Experimentally, Rb2Te (phase not stated) has an ionisation energy of 3.7 eV (photoemission threshold). When the (010) surface plane of alpha-Rb2Te (11.0 Å slab) is calculated with PBEsol, the ionization energy is 3.28 eV. We ran HSE06 on a (110)-cut slab of Al2SbBi (~9 Å thick, outermost Bi replaced by As) and found that its calculated smallest direct gap is 1.527 eV.